Computed values

parallel bilayer of BN in Ab Ab stacking, compressive normal stress of 4 GPa across the layers, letters run bottom to top, capital letters denote anions
functional: optB86b-vdW
remark: not checked against measurements; sensitive to the choice of valence shells
energy (enthalpy) relative to Ab Bc stacking: 62.68 meV per unit cell
interlayer distance between facing atomic planes: 3.269 angstrom